Relaxed structures from a DFT study of a Si dangling bond (backed by three Si) near the interface of Si2N2O on Si(001)

They can include metastable forms and reference structures, such as a clean host or a free molecule. Learned potentials proposed many of the starting structures, and made any amorphous part.

A reaction's end (H9N50O26Si161, net moment 1 μB), relaxed in r2SCAN:
246
Lattice="11.5491 0 0 0 11.5491 0 -0.0578 0.2343 28.0609" pbc="T T T"
O 7.364 7.505 0.079
N 11.327 0.173 0.162
N 3.504 3.312 0.341
Si 9.484 3.891 0.732
Si 6.537 11.477 0.686
Si 1.39 0.31 0.895
Si 5.105 3.687 0.909
Si 5.902 7.631 0.884
Si 9.697 0.086 1.003
Si 1.502 7.737 0.987
Si 2.091 4 1.148
Si 10.662 7.773 1.202
Si 5.828 1.806 2.1
Si 9.656 5.838 2.085
Si 5.978 9.642 2.112
Si 1.943 9.81 2.069
Si 5.619 5.691 2.178
Si 9.546 2.052 2.258
Si 9.77 9.671 2.28
Si 1.681 2.065 2.412
Si 1.987 5.936 2.402
Si 7.671 5.812 3.439
Si 3.933 9.759 3.402
Si 3.824 1.91 3.484
Si 7.638 1.98 3.589
Si 11.512 5.79 3.605
Si 7.799 9.612 3.585
Si 0.122 9.746 3.637
Si 11.377 2.032 3.747
Si 3.886 5.907 3.716
Si 3.856 0.047 4.9
Si 3.863 3.861 4.885
Si 7.695 3.933 4.892
Si 7.704 7.694 4.924
Si 0.011 7.764 4.94
Si 3.895 7.889 4.927
Si 7.716 11.578 4.919
Si 11.532 0.078 5.031
Si 11.499 3.944 5.048
Si 1.95 0.071 6.307
Si 5.781 0.061 6.271
Si 1.949 3.891 6.275
Si 5.774 3.926 6.258
Si 9.563 3.933 6.336
Si 9.624 7.747 6.309
Si 1.954 7.783 6.286
Si 5.793 7.798 6.313
Si 9.595 11.593 6.343
Si 5.787 2.005 7.623
Si 1.959 5.822 7.616
Si 5.757 5.834 7.641
Si 1.943 1.996 7.659
Si 9.601 1.994 7.668
Si 9.606 5.835 7.691
Si 1.927 9.697 7.662
Si 5.782 9.72 7.672
Si 9.593 9.673 7.688
Si -0.001 1.998 8.999
Si 3.868 2.022 9
Si 7.681 2.004 9.024
Si 0.029 5.797 8.984
Si 3.842 5.812 9.018
Si 7.67 5.827 9.031
Si 0.001 9.688 9.02
Si 3.851 9.714 9.029
Si 7.677 9.718 9.06
Si 0.021 7.719 10.323
Si 3.844 7.75 10.335
Si 0 0.09 10.365
Si 3.855 0.125 10.373
Si 7.678 0.114 10.415
Si 0.012 3.896 10.401
Si 3.835 3.901 10.423
Si 7.68 3.9 10.42
Si 7.661 7.759 10.362
Si 9.63 7.724 11.637
Si 9.632 0.102 11.729
Si 1.929 0.163 11.723
Si 5.737 7.719 11.711
Si 1.933 7.755 11.694
Si 5.745 0.127 11.776
Si 1.91 3.896 11.816
Si 5.751 3.878 11.795
Si 9.63 3.889 11.766
Si 9.639 9.65 12.947
Si 1.92 9.74 12.951
Si 5.709 9.673 12.986
Si 5.762 5.811 13.119
Si 1.935 5.868 13.114
Si 9.591 5.855 13.06
Si 9.672 1.978 13.178
Si 1.902 1.994 13.261
Si 5.735 2.008 13.257
Si 7.681 9.537 14.204
Si 3.785 9.696 14.338
Si 0.014 9.822 14.277
Si 11.508 5.986 14.39
Si 7.748 1.935 14.528
Si 3.863 5.798 14.509
Si 7.693 5.77 14.472
Si -0.019 2.037 14.692
Si 3.801 1.984 14.708
Si 7.67 11.364 15.589
Si 7.609 7.744 15.732
Si 3.787 7.801 15.717
Si -0.009 7.993 15.663
Si 0.011 4.183 15.85
Si 7.833 3.882 15.906
Si 3.806 11.442 15.907
Si 11.447 11.491 15.938
Si 3.812 4.001 16.082
Si 9.569 8.217 16.902
Si 5.855 10.686 16.885
Si 1.864 7.865 17.077
Si 5.658 8.173 17.057
Si 5.899 3.667 17.214
Si 9.374 11.116 17.159
Si 9.748 4.412 17.323
Si 1.806 4.641 17.323
Si 1.834 11.106 17.251
O 9.292 1.006 17.997
N 1.694 6.301 18.03
N 1.913 9.446 17.979
N 9.11 9.586 18.051
N 6.081 2.19 18.259
H 10.092 3.35 18.294
O 5.32 7.268 18.433
O 1.502 3.51 18.499
Si 9.772 6.576 18.456
N 1.934 0.66 18.604
N 6.304 4.69 18.619
Si 6.156 0.491 18.71
N 8.262 7.149 19.087
Si 1.731 2.205 19.418
Si 5.501 5.973 19.415
Si 8.849 1.459 19.475
Si 6.637 3.261 19.497
Si 8.301 8.844 19.463
N 11.021 7.045 19.645
N 4.858 11.208 19.596
Si 3.318 0.341 19.705
Si 1.115 6.552 19.675
Si 1.66 9.453 19.677
N 7.497 0.477 19.867
H 7.916 6.668 19.911
O 6.818 9.381 19.927
N 3.373 2.046 19.974
N 8.239 3.017 19.958
N 4.107 5.135 20.001
O 0.083 9.659 20.029
N 2.104 7.908 20.338
O 10.119 1.17 20.443
N 2.525 10.625 20.604
Si 4.117 3.41 20.666
Si 10.851 8.402 20.713
Si 5.508 10.004 20.734
O 5.711 3.12 20.844
N 1.332 5.313 20.785
O 6.276 6.465 20.825
N 0.807 2.49 20.941
N 9.23 8.787 20.934
Si 2.993 5.47 21.24
N 4.724 8.581 21.427
Si 7.481 0.338 21.579
Si 10.843 2.074 21.581
Si 8.427 3.27 21.669
O 10.039 3.5 21.784
Si 1.334 3.906 21.787
Si 3.071 8.121 21.801
N 3.051 3.876 21.879
N 6.018 11.127 21.981
H 7.689 4.443 22.116
Si 5.903 7.442 22.092
O -0.022 8.202 22.187
Si 2.413 10.768 22.275
N 8.698 10.978 22.337
N 8.027 1.776 22.476
N 3.038 6.577 22.52
Si 8.674 9.292 22.459
N 7.157 8.477 22.735
O 3.599 11.716 22.74
O 1.056 11.401 22.834
N 2.589 9.249 22.983
Si 5.126 0.311 23.216
N 10.744 1.426 23.205
Si 9.129 0.731 23.388
N 5.16 2.023 23.374
H 6.036 2.527 23.4
N 5.367 6.361 23.444
N 0.803 4.272 23.451
H 6.734 8.883 23.571
Si 11.109 8.092 23.746
Si 0.794 1.063 23.878
O 7.934 6.072 23.863
N 9.725 9.131 23.903
N 2.181 2.102 23.961
Si 3.757 5.96 23.987
N 10.537 6.516 23.955
Si 3.867 2.587 24.297
N 3.486 4.296 24.442
Si 11.329 5.12 24.451
Si 6.503 5.924 24.583
Si 2.221 9.361 24.641
Si 1.882 3.653 24.664
Si 9.204 5.94 24.798
N 5.41 11.34 24.813
N 0.878 8.242 24.868
H 1.848 10.711 24.943
N 8.517 11.596 24.895
N 9.87 4.367 25.022
H 5.186 10.4 25.118
O 6.557 4.43 25.195
Si 9.133 10.05 25.221
O 0.521 0.645 25.43
N 3.203 6.777 25.41
O 3.491 9.281 25.723
O 6.387 7.05 25.768
N 0.641 5.569 25.918
Si 1.517 6.999 25.904
N 4.111 2.051 25.961
O 8.002 9.193 26.04
Si 5.404 0.952 26.076
N 6.846 1.94 26.15
O 8.9 6.743 26.219
N 9.787 1.735 26.329
N 1.609 3.24 26.33
O 10.342 10.448 26.295
Si 8.244 0.985 26.383
Si 9.755 3.435 26.449
Si 10.959 0.474 26.553
Si 6.865 3.608 26.592
Si 7.606 7.723 26.57
Si 3.575 7.936 26.651
H 9.969 7.552 26.923
Si 2.928 2.423 27.138
H 10.496 9.174 27.086
Si 0.791 4.421 27.277
N 8.359 3.883 27.352
N 2.022 7.687 27.413
O 10.422 8.24 27.499
O 5.445 11.636 27.463
O 5.764 4.237 27.551
N 10.777 3.978 27.697
O 4.749 8.024 27.721
O 2.383 1 27.764
N 8.143 0.272 28.002

A reaction's end (H9N50O26Si161, net moment 1 μB), relaxed in r2SCAN:
246
Lattice="11.5491 0 0 0 11.5491 0 -0.0578 0.2343 28.0609" pbc="T T T"
O 7.363 7.47 0.092
H 0.557 9.166 0.081
N 11.342 0.201 0.174
N 3.504 3.343 0.355
Si 9.495 3.891 0.705
Si 6.547 11.476 0.675
Si 5.906 7.622 0.846
Si 1.285 7.981 0.767
Si 1.401 0.347 0.91
Si 5.104 3.7 0.926
Si 9.708 0.084 0.995
Si 2.085 4.069 1.118
Si 10.395 7.779 1.112
Si 5.819 1.809 2.105
Si 9.577 5.817 2.111
Si 5.986 9.635 2.1
Si 1.971 9.859 2.103
Si 9.535 2.054 2.247
Si 5.575 5.715 2.184
Si 1.901 6.035 2.333
Si 9.764 9.694 2.329
Si 1.677 2.128 2.406
Si 3.95 9.772 3.422
Si 3.811 1.931 3.482
Si 7.613 5.803 3.472
Si 7.629 1.992 3.59
Si 11.472 5.796 3.585
Si 7.782 9.632 3.606
Si 0.133 9.764 3.638
Si 11.369 2.059 3.739
Si 3.804 5.951 3.671
Si 7.696 0.048 4.929
Si 3.847 0.072 4.904
Si 3.831 3.898 4.862
Si 7.665 3.931 4.911
Si 7.686 7.703 4.926
Si -0.005 7.776 4.923
Si 3.881 7.898 4.929
Si 11.531 0.1 5.023
Si 11.483 3.966 5.044
Si 1.94 0.086 6.307
Si 5.766 0.083 6.279
Si 9.589 0.059 6.336
Si 1.932 3.904 6.27
Si 5.737 3.944 6.256
Si 9.547 3.947 6.335
Si 1.935 7.79 6.278
Si 5.778 7.803 6.315
Si 9.613 7.756 6.302
Si 5.763 2.026 7.627
Si 1.95 5.833 7.616
Si 5.745 5.844 7.647
Si 1.932 2.011 7.659
Si 9.592 2.007 7.667
Si 9.597 5.847 7.693
Si 1.907 9.706 7.659
Si 5.769 9.732 7.669
Si 9.585 9.685 7.684
Si -0.011 2.008 8.999
Si 3.852 2.033 9.006
Si 7.668 2.018 9.017
Si 0.021 5.804 8.984
Si 3.831 5.821 9.02
Si 7.661 5.838 9.033
Si -0.011 9.697 9.021
Si 3.837 9.721 9.024
Si 7.667 9.729 9.055
Si 0.014 7.727 10.321
Si 3.834 7.759 10.333
Si -0.008 0.099 10.363
Si 3.844 0.131 10.37
Si 7.67 0.126 10.407
Si 0.006 3.904 10.401
Si 3.827 3.912 10.426
Si 7.675 3.909 10.419
Si 7.654 7.77 10.359
Si 9.624 7.731 11.635
Si 9.624 0.11 11.726
Si 1.921 0.167 11.724
Si 5.731 7.728 11.708
Si 1.926 7.762 11.693
Si 5.738 0.132 11.773
Si 1.903 3.902 11.82
Si 5.746 3.885 11.795
Si 9.625 3.897 11.767
Si 9.636 9.657 12.944
Si 1.916 9.744 12.952
Si 5.706 9.679 12.984
Si 5.76 5.818 13.116
Si 1.933 5.875 13.115
Si 9.587 5.863 13.058
Si 9.669 1.983 13.178
Si 1.9 1.998 13.262
Si 5.732 2.012 13.256
Si 7.679 9.541 14.201
Si 3.784 9.699 14.335
Si 0.011 9.825 14.276
Si 11.505 5.993 14.388
Si 7.746 1.938 14.526
Si 3.863 5.802 14.507
Si 7.691 5.775 14.469
Si -0.021 2.039 14.691
Si 3.801 1.986 14.707
Si 7.671 11.366 15.588
Si 7.611 7.747 15.73
Si 3.79 7.804 15.715
Si -0.008 7.997 15.664
Si 0.013 4.189 15.845
Si 7.835 3.886 15.902
Si 3.809 11.441 15.907
Si 11.451 11.491 15.937
Si 3.819 4.004 16.081
Si 9.57 8.216 16.902
Si 5.858 10.688 16.889
Si 1.868 7.863 17.077
Si 5.662 8.174 17.058
Si 5.908 3.669 17.218
Si 9.379 11.114 17.158
Si 9.752 4.414 17.319
Si 1.812 4.64 17.32
Si 1.839 11.1 17.253
O 9.301 1.004 17.99
N 1.702 6.3 18.02
N 1.921 9.441 17.975
N 9.115 9.586 18.043
N 6.095 2.191 18.251
H 10.1 3.343 18.276
O 5.33 7.263 18.425
O 1.508 3.496 18.478
Si 9.782 6.576 18.458
N 1.941 0.649 18.601
N 6.324 4.691 18.615
Si 6.165 0.492 18.715
N 8.271 7.149 19.084
Si 1.742 2.197 19.409
Si 5.514 5.971 19.416
Si 8.864 1.452 19.474
Si 6.658 3.259 19.493
Si 8.312 8.845 19.468
N 11.034 7.039 19.637
N 4.87 11.204 19.594
Si 3.329 0.334 19.706
Si 1.129 6.549 19.675
Si 1.672 9.448 19.681
N 7.509 0.475 19.862
N 8.259 3.013 19.946
H 7.924 6.671 19.911
O 6.83 9.38 19.928
N 3.388 2.042 19.952
N 4.121 5.124 19.982
O 0.094 9.649 20.024
N 2.121 7.902 20.332
O 10.138 1.161 20.432
N 2.535 10.62 20.606
Si 4.134 3.401 20.651
Si 10.862 8.395 20.714
Si 5.522 10.003 20.743
O 5.727 3.111 20.833
N 1.352 5.299 20.767
O 6.278 6.467 20.824
N 0.824 2.477 20.924
N 9.244 8.791 20.927
Si 3.012 5.459 21.229
N 4.74 8.583 21.428
Si 7.497 0.338 21.579
Si 10.861 2.062 21.576
Si 8.447 3.269 21.661
O 10.06 3.492 21.766
Si 1.356 3.889 21.772
Si 3.089 8.117 21.802
N 3.072 3.865 21.864
N 6.033 11.133 21.98
H 7.707 4.444 22.091
Si 5.922 7.443 22.106
O -0.011 8.176 22.179
Si 2.427 10.762 22.281
N 8.718 10.98 22.326
N 8.046 1.776 22.468
N 3.068 6.566 22.502
Si 8.694 9.293 22.461
N 7.188 8.463 22.74
O 3.616 11.711 22.732
O 1.077 11.412 22.834
N 2.596 9.24 22.986
Si 5.14 0.311 23.219
N 10.761 1.422 23.202
Si 9.144 0.727 23.387
N 5.17 2.023 23.381
H 6.046 2.528 23.412
N 0.817 4.247 23.414
N 5.39 6.389 23.466
Si 11.1 8.055 23.739
H 6.848 8.738 23.663
O 7.929 6.013 23.804
Si 0.816 1.072 23.883
N 10.523 6.477 23.915
N 9.752 9.132 23.888
N 2.199 2.113 23.962
Si 3.789 5.959 23.976
Si 3.874 2.594 24.298
N 3.499 4.301 24.435
Si 11.318 5.082 24.395
Si 6.536 5.978 24.621
Si 2.197 9.338 24.645
Si 1.89 3.675 24.667
Si 9.19 5.883 24.763
N 5.416 11.345 24.816
N 0.875 8.197 24.85
H 1.782 10.677 24.935
N 8.523 11.591 24.885
N 9.881 4.307 24.975
H 5.272 10.39 25.12
O 6.548 4.469 25.23
Si 9.171 10.044 25.224
O 0.556 0.682 25.443
N 3.222 6.775 25.381
N 0.689 5.499 25.834
O 6.468 7.125 25.773
O 3.439 9.282 25.757
Si 1.529 6.954 25.859
N 4.131 2.065 25.97
O 8.027 9.181 25.995
Si 5.419 0.961 26.071
N 6.862 1.947 26.148
O 8.858 6.552 26.189
N 9.801 1.728 26.338
N 1.633 3.22 26.335
O 10.37 10.483 26.275
Si 8.26 0.98 26.37
Si 9.766 3.426 26.429
Si 10.98 0.472 26.549
Si 6.874 3.619 26.596
Si 7.778 7.697 26.607
Si 3.563 7.911 26.645
Si 2.948 2.43 27.145
Si 0.799 4.414 27.241
H 10.251 9.088 27.261
N 8.374 3.861 27.357
N 2.026 7.571 27.397
O 5.453 11.645 27.462
O 5.793 4.234 27.589
O 9.87 8.255 27.604
N 10.788 3.99 27.68
O 4.726 8.023 27.726
O 2.422 1.011 27.799
N 8.15 0.27 28.004

A reaction's end (H9N50O26Si161, net moment 1 μB), relaxed in HSE06:
246
Lattice="11.5491 0 0 0 11.5491 0 -0.0578 0.2343 28.0609" pbc="T T T"
O 7.348 7.519 0.068
N 11.327 0.17 0.159
N 3.51 3.305 0.35
Si 9.499 3.892 0.741
Si 6.546 11.492 0.688
Si 1.388 0.309 0.894
Si 5.105 3.682 0.927
Si 5.892 7.637 0.877
Si 9.701 0.093 0.999
Si 1.498 7.732 0.983
Si 2.099 3.995 1.15
Si 10.664 7.779 1.229
Si 5.832 1.806 2.119
Si 9.656 5.838 2.098
Si 5.977 9.65 2.108
Si 1.936 9.806 2.069
Si 5.616 5.698 2.183
Si 9.553 2.053 2.264
Si 9.77 9.685 2.29
Si 1.683 2.063 2.413
Si 1.986 5.936 2.402
Si 7.668 5.815 3.445
Si 3.93 9.763 3.4
Si 3.823 1.909 3.489
Si 7.646 1.984 3.599
Si 11.514 5.791 3.609
Si 7.795 9.616 3.587
Si 0.123 9.746 3.641
Si 3.883 5.911 3.72
Si 11.381 2.033 3.753
Si 3.854 0.046 4.904
Si 3.863 3.863 4.885
Si 7.696 3.938 4.898
Si 7.703 7.698 4.926
Si 0.009 7.765 4.941
Si 3.892 7.895 4.928
Si 7.716 11.579 4.923
Si 11.534 0.079 5.035
Si 11.502 3.946 5.053
Si 1.95 0.072 6.311
Si 5.78 0.063 6.273
Si 1.951 3.892 6.278
Si 5.772 3.927 6.26
Si 9.565 3.936 6.34
Si 9.623 7.75 6.311
Si 1.952 7.786 6.287
Si 5.791 7.8 6.314
Si 9.596 11.595 6.346
Si 5.784 2.007 7.624
Si 1.959 5.824 7.617
Si 5.755 5.836 7.641
Si 1.943 1.998 7.661
Si 9.6 1.996 7.669
Si 9.604 5.838 7.693
Si 1.924 9.699 7.664
Si 5.781 9.722 7.673
Si 9.591 9.674 7.69
Si -0.002 2 8.999
Si 3.867 2.024 9.002
Si 7.679 2.005 9.024
Si 0.028 5.798 8.984
Si 3.841 5.814 9.018
Si 7.668 5.829 9.031
Si -0.001 9.689 9.021
Si 3.849 9.716 9.029
Si 7.676 9.72 9.061
Si 0.02 7.721 10.322
Si 3.841 7.753 10.334
Si -0.002 0.091 10.365
Si 3.853 0.127 10.373
Si 7.676 0.116 10.415
Si 0.01 3.898 10.401
Si 3.832 3.903 10.424
Si 7.678 3.901 10.421
Si 7.659 7.761 10.361
Si 9.629 7.725 11.636
Si 9.63 0.102 11.729
Si 1.927 0.164 11.722
Si 5.734 7.724 11.709
Si 1.931 7.756 11.693
Si 5.742 0.129 11.776
Si 1.907 3.896 11.816
Si 5.748 3.88 11.794
Si 9.629 3.89 11.766
Si 1.918 9.74 12.949
Si 9.639 9.651 12.946
Si 5.706 9.675 12.986
Si 5.758 5.815 13.114
Si 1.932 5.87 13.113
Si 9.588 5.857 13.059
Si 9.67 1.978 13.177
Si 1.899 1.993 13.26
Si 5.731 2.009 13.256
Si 7.679 9.54 14.2
Si 3.782 9.695 14.337
Si 0.013 9.823 14.276
Si 11.505 5.989 14.39
Si 7.744 1.939 14.524
Si 3.86 5.799 14.505
Si 7.687 5.776 14.465
Si -0.023 2.035 14.691
Si 3.797 1.981 14.705
Si 7.665 11.365 15.586
Si 7.606 7.749 15.726
Si 3.781 7.801 15.717
Si -0.012 7.996 15.663
Si 0.006 4.184 15.847
Si 7.824 3.889 15.897
Si 3.802 11.438 15.907
Si 11.446 11.488 15.939
Si 3.809 4 16.075
Si 9.562 8.225 16.9
Si 5.852 10.68 16.884
Si 1.859 7.862 17.079
Si 5.658 8.169 17.051
Si 5.896 3.66 17.214
Si 9.37 11.117 17.156
Si 9.736 4.424 17.308
Si 1.803 4.638 17.321
Si 1.834 11.1 17.257
O 9.29 0.998 18.002
N 1.692 6.298 18.027
N 1.912 9.442 17.981
N 9.109 9.59 18.044
N 6.08 2.186 18.255
H 10.058 3.36 18.281
Si 9.772 6.585 18.45
O 5.327 7.253 18.418
O 1.508 3.497 18.488
N 1.941 0.653 18.61
N 6.299 4.679 18.617
Si 6.155 0.488 18.711
N 8.265 7.158 19.081
Si 1.735 2.203 19.42
Si 5.499 5.966 19.409
Si 8.844 1.454 19.476
Si 6.633 3.252 19.495
Si 8.305 8.851 19.457
N 11.023 7.042 19.637
N 4.861 11.207 19.595
Si 3.32 0.336 19.708
Si 1.115 6.549 19.672
Si 1.666 9.448 19.681
N 7.491 0.479 19.869
H 7.906 6.678 19.898
O 6.823 9.389 19.924
N 3.372 2.042 19.978
N 8.238 3.013 19.953
N 4.108 5.126 19.997
O 0.093 9.652 20.038
N 2.108 7.9 20.335
O 10.115 1.17 20.442
N 2.538 10.615 20.609
Si 4.117 3.409 20.661
Si 10.853 8.396 20.709
Si 5.515 10.008 20.736
O 5.708 3.115 20.84
N 1.337 5.31 20.781
O 6.269 6.464 20.816
N 0.805 2.492 20.936
N 9.236 8.795 20.925
Si 2.994 5.469 21.234
N 4.729 8.585 21.426
Si 7.48 0.338 21.579
Si 10.841 2.073 21.576
Si 8.428 3.262 21.661
O 10.037 3.495 21.778
Si 1.336 3.903 21.788
Si 3.077 8.123 21.794
N 3.053 3.877 21.876
N 6.017 11.132 21.985
H 7.69 4.434 22.111
Si 5.902 7.439 22.086
O -0.035 8.18 22.185
Si 2.419 10.763 22.28
N 8.693 10.977 22.339
N 8.032 1.771 22.471
N 3.055 6.577 22.508
Si 8.676 9.291 22.452
N 7.161 8.471 22.723
O 1.067 11.412 22.827
O 3.603 11.7 22.765
N 2.58 9.239 22.979
Si 5.13 0.311 23.227
N 10.747 1.423 23.197
Si 9.133 0.73 23.382
N 5.156 2.022 23.381
H 6.028 2.53 23.391
N 0.799 4.271 23.448
N 5.373 6.361 23.442
H 6.74 8.874 23.558
Si 11.102 8.085 23.743
Si 0.797 1.068 23.874
O 7.938 6.064 23.87
N 9.725 9.133 23.896
N 2.177 2.113 23.962
Si 3.761 5.961 23.979
N 10.532 6.514 23.972
Si 3.86 2.589 24.298
N 3.484 4.301 24.439
Si 11.327 5.115 24.452
Si 6.507 5.936 24.589
Si 2.209 9.348 24.637
Si 1.88 3.664 24.669
Si 9.201 5.938 24.813
N 5.423 11.347 24.824
N 0.872 8.227 24.863
H 1.812 10.694 24.93
N 8.531 11.606 24.895
N 9.873 4.37 25.037
H 5.17 10.419 25.136
O 6.561 4.455 25.228
Si 9.141 10.057 25.215
O 0.518 0.642 25.421
N 3.204 6.787 25.398
O 3.473 9.287 25.724
O 6.387 7.078 25.753
N 0.664 5.548 25.906
Si 1.52 6.991 25.894
N 4.114 2.058 25.961
O 8.011 9.201 26.032
Si 5.416 0.97 26.075
N 6.859 1.953 26.149
O 8.891 6.749 26.225
N 9.796 1.739 26.334
N 1.618 3.235 26.333
O 10.344 10.449 26.293
Si 8.254 0.993 26.385
Si 10.96 0.471 26.549
Si 9.764 3.436 26.461
Si 6.878 3.616 26.608
Si 7.604 7.737 26.563
Si 3.565 7.94 26.647
H 9.955 7.557 26.955
Si 2.932 2.421 27.142
H 10.475 9.167 27.109
Si 0.803 4.414 27.277
N 8.373 3.881 27.368
N 2.015 7.676 27.407
O 10.393 8.248 27.529
O 5.455 11.665 27.468
O 5.783 4.223 27.581
N 10.788 3.984 27.704
O 4.733 8.021 27.722
O 2.383 1.002 27.77
N 8.149 0.283 28.003

A reaction's end (H9N50O26Si161, net moment 1 μB), relaxed in HSE06:
246
Lattice="11.5491 0 0 0 11.5491 0 -0.0578 0.2343 28.0609" pbc="T T T"
O 7.34 7.487 0.096
N 11.315 0.172 0.167
N 3.519 3.275 0.378
Si 9.514 3.893 0.746
Si 10.761 7.276 0.658
Si 6.545 11.489 0.675
Si 1.375 0.291 0.895
Si 5.108 3.671 0.944
Si 5.892 7.636 0.862
Si 1.505 7.71 0.916
Si 9.683 0.106 0.994
Si 2.103 3.983 1.147
Si 1.898 9.775 2.042
Si 5.827 1.794 2.131
Si 9.637 5.834 2.132
Si 5.949 9.649 2.104
Si 5.588 5.705 2.184
Si 9.535 2.054 2.258
Si 1.673 2.05 2.411
Si 1.981 5.931 2.389
Si 9.654 9.793 2.388
Si 3.891 9.752 3.39
Si 3.81 1.894 3.491
Si 7.638 5.83 3.458
Si 7.635 1.99 3.607
Si 11.509 5.736 3.607
Si 0.076 9.673 3.592
Si 7.711 9.661 3.647
Si 11.366 2.005 3.748
Si 3.864 5.903 3.727
Si 3.849 3.852 4.885
Si 7.68 3.943 4.903
Si 7.671 7.71 4.934
Si 11.533 7.722 4.923
Si 3.868 7.887 4.926
Si 3.821 11.583 4.903
Si 7.662 0.063 4.967
Si 11.504 11.572 4.994
Si 11.494 3.91 5.057
Si 1.912 0.053 6.298
Si 5.73 0.075 6.298
Si 1.94 3.873 6.282
Si 5.754 3.925 6.264
Si 9.553 3.925 6.339
Si 9.603 7.735 6.302
Si 1.923 7.771 6.278
Si 5.762 7.797 6.321
Si 9.579 11.577 6.336
Si 5.755 2.014 7.642
Si 1.942 5.812 7.615
Si 5.733 5.832 7.648
Si 1.922 1.978 7.66
Si 9.587 1.981 7.666
Si 9.589 5.827 7.695
Si 1.899 9.685 7.661
Si 5.76 9.721 7.68
Si 9.579 9.662 7.689
Si -0.018 1.992 9.001
Si 3.839 2.02 9.012
Si 7.665 1.993 9.022
Si 0.014 5.79 8.985
Si 3.821 5.806 9.023
Si 7.652 5.821 9.033
Si -0.018 9.68 9.024
Si 3.827 9.707 9.029
Si 7.662 9.71 9.061
Si 0.009 7.711 10.323
Si 3.826 7.746 10.336
Si 3.839 0.118 10.374
Si 7.667 0.107 10.414
Si -0.003 3.89 10.402
Si 3.812 3.899 10.43
Si 7.667 3.891 10.418
Si 7.648 7.753 10.362
Si -0.014 11.633 10.366
Si 9.619 7.718 11.636
Si 1.915 0.157 11.726
Si 1.919 7.75 11.697
Si 5.724 7.717 11.709
Si 9.621 11.645 11.732
Si 5.732 0.12 11.776
Si 1.892 3.892 11.825
Si 5.736 3.872 11.794
Si 9.617 3.885 11.768
Si 9.634 9.644 12.948
Si 1.911 9.734 12.953
Si 5.701 9.668 12.988
Si 5.751 5.809 13.113
Si 1.924 5.866 13.119
Si 9.581 5.853 13.06
Si 9.664 1.972 13.18
Si 1.891 1.987 13.264
Si 5.725 2.002 13.256
Si 7.676 9.535 14.201
Si 3.778 9.689 14.337
Si 0.008 9.818 14.279
Si 11.497 5.988 14.393
Si 7.739 1.934 14.525
Si 3.856 5.795 14.506
Si 7.681 5.773 14.465
Si -0.028 2.031 14.694
Si 3.793 1.976 14.706
Si 7.666 11.36 15.588
Si 7.607 7.745 15.728
Si 3.782 7.798 15.718
Si -0.013 7.994 15.669
Si 0.006 4.184 15.848
Si 7.825 3.887 15.896
Si 3.803 11.43 15.907
Si 11.448 11.483 15.942
Si 3.812 3.996 16.077
Si 9.563 8.221 16.906
Si 5.854 10.679 16.889
Si 1.862 7.859 17.085
Si 5.66 8.168 17.053
Si 5.902 3.659 17.218
Si 9.373 11.113 17.159
Si 9.737 4.423 17.311
Si 1.807 4.636 17.322
Si 1.838 11.092 17.262
O 9.297 0.996 17.999
N 1.698 6.295 18.024
N 1.918 9.437 17.984
N 9.112 9.588 18.042
N 6.091 2.185 18.25
H 10.063 3.351 18.272
O 5.335 7.25 18.414
O 1.51 3.486 18.473
Si 9.781 6.584 18.46
N 1.949 0.646 18.607
N 6.316 4.679 18.612
Si 6.164 0.489 18.717
N 8.275 7.158 19.088
Si 1.744 2.196 19.415
Si 5.511 5.964 19.41
Si 8.858 1.453 19.478
Si 6.65 3.25 19.492
Si 8.316 8.852 19.468
N 11.036 7.037 19.639
N 4.87 11.204 19.595
Si 3.33 0.333 19.71
Si 1.131 6.545 19.678
Si 1.677 9.445 19.689
N 7.503 0.479 19.867
N 8.253 3.013 19.947
H 7.914 6.68 19.907
O 6.835 9.391 19.932
N 3.384 2.04 19.963
N 4.122 5.117 19.983
O 0.104 9.645 20.04
N 2.124 7.898 20.335
O 10.131 1.169 20.437
N 2.545 10.617 20.615
Si 4.133 3.403 20.654
Si 10.865 8.39 20.717
Si 5.527 10.013 20.747
O 5.724 3.108 20.833
N 1.36 5.298 20.772
O 6.273 6.468 20.814
N 0.821 2.482 20.923
N 9.251 8.799 20.926
Si 3.015 5.462 21.228
N 4.746 8.591 21.433
Si 7.495 0.341 21.582
Si 10.856 2.071 21.576
Si 8.442 3.264 21.66
O 10.051 3.495 21.765
Si 1.362 3.884 21.782
Si 3.095 8.125 21.798
N 3.079 3.871 21.872
N 6.027 11.146 21.984
H 7.705 4.44 22.104
Si 5.924 7.443 22.095
O -0.024 8.163 22.188
Si 2.426 10.77 22.291
N 8.711 10.98 22.333
N 8.045 1.774 22.468
N 3.095 6.572 22.495
Si 8.697 9.295 22.46
N 7.191 8.463 22.729
O 1.088 11.439 22.841
O 3.615 11.704 22.768
N 2.579 9.239 22.981
Si 5.141 0.328 23.229
N 10.757 1.429 23.198
Si 9.146 0.731 23.385
N 5.148 2.038 23.391
H 6.015 2.554 23.415
N 0.802 4.244 23.407
N 5.414 6.378 23.458
H 6.832 8.762 23.634
Si 11.109 8.066 23.751
Si 0.814 1.101 23.885
O 7.97 6.053 23.887
N 9.748 9.133 23.895
N 2.173 2.159 23.975
Si 3.807 5.962 23.967
N 10.543 6.499 23.972
Si 3.839 2.605 24.302
Si 11.317 5.079 24.389
N 3.492 4.321 24.451
Si 6.547 5.983 24.628
Si 2.195 9.335 24.641
Si 1.871 3.737 24.722
N 5.449 11.363 24.819
Si 9.222 5.953 24.86
N 0.889 8.179 24.86
H 1.734 10.659 24.935
N 8.538 11.604 24.889
N 9.889 4.366 25.048
H 5.277 10.417 25.125
Si 9.175 10.055 25.228
O 6.56 4.494 25.264
O 0.548 0.691 25.438
N 3.256 6.806 25.365
O 3.458 9.31 25.73
N 0.817 5.413 25.778
O 6.456 7.137 25.773
Si 1.569 6.936 25.854
N 4.119 2.057 25.965
O 8.021 9.226 26.024
Si 5.429 0.985 26.066
N 6.871 1.97 26.149
N 9.797 1.743 26.339
O 8.927 6.731 26.251
O 10.391 10.488 26.254
Si 8.259 0.993 26.37
N 1.639 3.175 26.369
Si 10.972 0.484 26.541
Si 9.774 3.436 26.467
Si 6.891 3.632 26.619
Si 7.714 7.754 26.61
Si 3.594 7.948 26.618
Si 2.947 2.381 27.16
Si 0.821 4.379 27.267
N 8.388 3.888 27.386
N 2.063 7.613 27.375
H 10.271 9.374 27.479
O 5.456 11.678 27.462
O 5.8 4.215 27.615
H 10.988 6.519 27.637
N 10.808 3.963 27.714
O 4.734 8.053 27.721
O 2.412 0.959 27.803
N 8.141 0.289 28.001
O 9.82 8.718 28.043
